CdZnO2 (Cmmm, orthorhombic), Al_{Cd} center, 1 of 8 replaced by SevenNet-0 (machine-learned potential) -> energy of substitution -4.2 eV
Ga3AlN2P2 (R3m, rhombohedral) by PBEsol -> N(E) within ~0.4 eV of EF 0.083 states/eV per atom, G_Hill 53.95 GPa, E_Hill 139.2 GPa, C11 178.4 GPa, C12 72.77 GPa, C13 62.49 GPa
W6Si3CN2 (P2, monoclinic) by r2SCAN-L -> ΔHf 0.0 eV/atom
SrBiBS4 (C2/m), (001) surface, 14.6 Å film by r2SCAN -> average distance from each atom to its closest neighbor 2.183 angstrom, film thickness t from the outermost nuclear positions 13.63 angstrom, minimum interatomic distance 1.798 angstrom
In3GaAs4 (P3m1, trigonal), (11-20) surface plane, 10.5 Å thick film by r2SCAN -> average distance from each atom to its closest neighbor 2.555 angstrom, film thickness t from the outermost nuclear positions 9.107 angstrom, minimum interatomic distance 2.401 angstrom
Co3Al2B2 (Cmmm, orthorhombic), (100) surface plane, 5.8 Å thick film by PBEsol (remark: doubtful: the cells may differ in a second way, such as a distortion that only some of them made, so their differences needn't come from the stated change) -> film thickness t from the outermost nuclear positions 5.028 angstrom
strontium hafnate (R-3c, rhombohedral) by GW (G0W0 from HSE06) -> computed largest energy gap near the Fermi level 6.202 eV, computed electronic gap between occupied and empty levels 6.202 eV; vs experiment: SrHfO3 (cubic perovskite, Pm-3m): band gap = 6.1 eV
Ti2IrCo2PtAl2 (P-4m2, tetragonal) by r2SCAN -> volume 14 Å^3/atom